Computed values

Sb6O13 [Imm2] | DFT (r2SCAN) | energy separation between the two highest valence bands: 0.02 eV